Simulation summary

At the v2-sregTM level, hexagonal PdTe (uniaxially strained by -2.25% along [0001], zero transverse strain) shows a near-Fermi-level density of states (DOS, window half-width ≈ 0.2 eV) of 0.516 states/eV per atom and a mean magnitude of the group velocity on the Fermi surface of 5.742 10⁵ m/s.

At the LDA level, V2W3C2N3 (space group P-6m2, hexagonal) shows a ΔHf of -0.71 eV per atom.